crystal  functional  remark  shortest adatom–C bond length at the saddle point of the hop with the lowest activation energy [Å]  height above the topmost atom of the clean surface at the saddle point of the lowest-barrier hop [Å]  Bader charge at the transition state for the most favourable hop [e]  absolute Hirshfeld spin moment of the adatom at the saddle point of the easiest hop [Bohr magnetons]
a single W adatom on graphene under 3% of biaxial tension  r²SCAN+rVV10  functionals disagree on its spin  2.29  2.31  0.40  4.98
S adatom on bare TiC(100)  r²SCAN+rVV10  -  1.86  1.47  -0.25  0.00